Computed values

C₂Cl₃N (P2₁/c, monoclinic), at 1.5 GPa
functional: HSE06+D3(BJ)
calculated smallest direct gap: 5.769 eV